Computed values

With HSE03, we obtain for a neutral $\mathrm{Va_{Zr}}$ center in ZrScSi (space group P4/nmm) (24-atom supercell) a DOS within ~0.4 eV of E$_{F}$ of 0.653 states/eV per atom.